In2AlSbAs2 [I-4m2] / DFT (PBE) (remark: doubtful) / single-crystal elastic constant C44 31.83 GPa / ν (Hill average) 0.287 / estimated Vickers hardness (empirical correlation) 3.671 GPa / speed of sound (longitudinal, polycrystalline) 4.048 km s⁻¹ / transverse elastic wave velocity in the polycrystal 2.214 km s⁻¹ / elastic Debye temperature θD 237.9 K
ScIn3O6 [R3] / MACE-MPA-0 (machine-learned potential) / single-crystal elastic constant C44 63.54 GPa / ν (Hill average) 0.318 / speed of sound (longitudinal, polycrystalline) 6.239 km s⁻¹ / transverse elastic wave velocity in the polycrystal 3.224 km s⁻¹ / elastic Debye temperature θD 457.9 K
Nb4VC2N3 [P-6m2] / MACE-MPA-0 (machine-learned potential) / single-crystal elastic constant C44 102.5 GPa / ν (Hill average) 0.327 / speed of sound (longitudinal, polycrystalline) 8.505 km s⁻¹ / transverse elastic wave velocity in the polycrystal 4.316 km s⁻¹ / elastic Debye temperature θD 651.1 K
Hg8SSe4Te3 [P3m1] / Stillinger-Weber (force field) / single-crystal elastic constant C44 15.46 GPa / ν (Hill average) 0.347 / speed of sound (longitudinal, polycrystalline) 2.935 km s⁻¹ / transverse elastic wave velocity in the polycrystal 1.422 km s⁻¹ / elastic Debye temperature θD 153.6 K